crystal; symmetry; case; method; remark; result
CaBiO3; C2/c, monoclinic; neutral vacant Bi site (VBi) (site 1 of 2), 40-atom supercell; HSE06; -; "computed widest gap near the Fermi level 0.248 eV; computed gap between filled and empty levels 0.000 eV"
ordered Mg0.5Zn0.5Ge0.5Si0.5As2; I-4, tetragonal; -; PBEsol+D3(BJ); -; formation energy -0.14 eV per atom
Ru5Co2(11-20); R-3m, rhombohedral; 4.0 Å thick; r2SCAN; doubtful: it includes the strain energy of another functional's geometry; surface energy 2.75 J/m²
ZrNb2VN4; Imm2; -; PBEsol; -; elastic Debye temperature 744.6 K